formula  symmetry  functional  energy of mixing from TiCl4 and TiBr4 in the C2/c structure [meV/atom]
TiBr2Cl2  C2  r²SCAN+D3(BJ)  3.404